Computed values

Crystal; Space group; System; Method; Remark; Result
amorphous Al2O3 with 7.2 OH per nm²; -; inhibitor layer of butyl(dimethylamino)dimethylsilane (bound by SiMe2(nBu)(NMe2) + H* → SiC6H15* + C2H7N), 1.11 nm² cell; optB88-vdW//r2SCAN+rVV10; "r2SCAN+rVV10 missed its lab check on layers' densities and losses; one patch of a glass that a learned potential made; the slab has a lower form"; full-layer coverage, until sites run out or further molecules gain over 0.5 eV less than the first 2.7 molecules per nm²
the reaction CoCp(CO)2* + O* → CoCp(CO)* + CO2* on Co(0001); -; -; optB88-vdW//rev-vdW-DF2; "the same calculation in rev-vdW-DF2 missed its lab check; only an estimate, as no saddle converged"; E_act vs. separately adsorbed reactants 0.89 eV
hydroxylated monoclinic HfO2(001), with 7.6 bridging OH per nm², after replacing 1.9 OH per nm² by F; -; reaction OH(surface) + HF(g) → F(surface) + H2O(g), A = 1.05 nm² per surface cell; RPBE//r2SCAN+rVV10; not checked against measurements; "mean reaction energy between zero coverage and this coverage -0.56 eV; average reaction energy from 0.9 per nm² to this coverage -0.56 eV"
hydrogenated a-Si containing 10 atomic percent hydrogen (represented by H12Si108); -; one Ar atom, min.-energy site, 1 cell, d(center–nearest atom) = 2.48 Å in pristine glass, min. contact d(Ar···H) = 2.63 Å; rev-vdW-DF2 on r2SCAN+rVV10 geometries; "not checked against measurements; a learned potential made the glass"; E(host + dissolved gas) − E(host) − E(free gas) -0.13 eV
thermal ALD of Mo3Si on Si-terminated Mo3Si(110) from MoBr4, then Si2Cl6, then H2; -; doses: 10 Pa for 2 s then 100 Pa for 10 s then 100 Pa for 10 s, with 5 s purges; a mean-field microkinetic model on RPBE//rev-vdW-DF2 (worse than guessing on published processes); "this model missed its lab check; growth from the precursor alone may be false; self-limited growth, off the film's composition"; "net GPC (Mo, 300 °C) 0.79 atoms/nm²; net GPC (Si, 300 °C) 0.00 atoms/nm²"
calcium difluoride (CaF2); Fm-3m; In_{Ca} center; DD-RSH-CAM; "a further charge may be stable; this method missed its lab check"; most positive stable charge state 1 e
aqueous conversion of [YF2(H2O)6]⁺ (dodecahedral, singlet) to [YF2(H2O)5]⁺ (pentagonal bipyramidal, singlet); -; equation balanced using liquid H2O; LC-ωPBE-D3(BJ)/SMD//B3LYP-D4 with no outer waters; not checked against measurements; ΔG⦵ at 25 °C -6.1 kJ/mol
amorphous InGaZnO4 (cooled at 3 K/ps); -; "O atom (bonded to 3 Ga; 2.52 Å from the defect) at an O vacancy holding one H (charge +1; as H on metal; the missing O was bonded to 2 Ga and 1 Zn; nearest metals Ga at 1.8 Å, Ga at 2.0 Å, Zn at 2.7 Å, Zn at 2.9 Å and Zn at 3.2 Å)"; HSE06 on r2SCAN geometries; "such values missed their lab check; a learned potential made the glass"; oxygen-17 quadrupolar coupling C_Q 5.18 MHz
gaseous BH(NHMe)2; -; name: bis(methylamino)borane; PBE0-D3(BJ)//ωB97X-D3(BJ); not checked against measurements; adiabatic ionisation energy 8.01 eV
bare, unpassivated (110) RuAl; -; "P atom (in HP; bonded to H, and to 2 Ru of the surface) of reacted PH3 (split into HP (on Ru) and 2 × H (on Ru)), 1.00 nm⁻² coverage"; PBEsol ΔSCF on r2SCAN+rVV10 geometries; "not checked against measurements; other products may be lower"; P 2p3/2 binding energy shift relative to P bonded to 3 H in gas-phase PH3, with the work function of the adsorbate-free surface added -3.07 eV
W (110), bare; -; "Hf(NO3)4 adsorbed on a full inhibitor layer of aniline (bound by aniline → C6H6N* + ½ H2; 2.0 per nm²), less one molecule per cell,, slab cell with a surface area of 1.48 nm²"; transition-state theory on r2SCAN+rVV10; "not checked against measurements; the adsorbed precursor is ionized, so this holds only at about one per cell; with estimated vibrations"; "Arrhenius E_a for molecular desorption at 250 °C 0.75 eV; log10(A_des / s⁻¹) for molecular desorption at 250 °C 17.7; decadic logarithm of the molecular desorption rate constant in s⁻¹ at 150 °C 8.8; decadic logarithm of the molecular desorption rate constant in s⁻¹ at 250 °C 10.5; decadic logarithm of the molecular desorption rate constant in s⁻¹ at 350 °C 11.6"
Si2N2O on Si(001); -; model's 3 Si atoms bonded to three Si and one N in the Si in a stack; PBEsol on HSE06 geometries; "atoms' shifts narrowly missed their lab check; one small model of the interface; the frozen core made Si's shifts 12% too large in test molecules"; "mean Si 2p chemical shift (initial state) from the average binding energy in the bulk-like Si region 0.18 eV; lowest initial-state Si 2p BE shift with respect to the average line position in the Si interior -0.02 eV; maximum initial-state Si 2p CLS with respect to the Si-interior average 0.52 eV"